DFT results

[r2SCAN+D3(BJ)-ATM+SOC] yttrium antimonide Y2Sb [I4/mmm]: density of states within about 0.2 eV of the Fermi energy = 1.120 states/eV per atom
[HISS] indium gallium fluoride InGaF6 [R-3], (11-20)-oriented surface, 7.8 Å thick: calculated minimum direct energy gap = 6.920 eV
[HSE] Ge6C [C2/m], substitutional arsenic on the germanium site (site 5 of 6), 1 in every 24 substituted: density of states within about 0.4 eV of the Fermi energy = 0.086 states/eV per atom
[HSE] SiGe [P-4m2], C substituting for Ge (next to 2 Ge and 2 Si), 1 in 32: calculated largest eigenvalue gap in the neighborhood of the Fermi level = 0.932 eV, calculated gap between the highest occupied and lowest unoccupied levels = 0.932 eV; vs experiment: Si0.5Ge0.5 (alloy, amorphous): optical gap = 1.43 eV (film, hydrogenated a-Si,Ge:H, about 50 at.% Ge, magnetron sputtered, Tauc plot)